We ran PET-OMAD-S+D3(BJ) (machine-learned potential) on tetragonal GeMg2N4Si (I-4) and found that its lowest optical phonon at the zone centre (negative if imaginary) is 264.1 cm⁻¹.